With DFT-PBEsol, we obtain for In5AlP5Sb in Pmm2 an enthalpy of formation of -0.2 eV atom⁻¹.